H-covered 4H-SiC(000-1) with bilayer steps, reaction SiH2(g) + H* → SiH3* (insertion in a surface bond) at a surface Si atom at a step's edge, 2.62 nm² cell by transition-state theory on rev-vdW-DF2//r2SCAN+rVV10 (remark: not checked against measurements) => log10(k/s⁻¹) from the adsorbed state at 1100 °C 11.8, log10(k/s⁻¹) from the adsorbed state at 1350 °C 11.9, log10(k/s⁻¹) from the adsorbed state at 1600 °C 12.0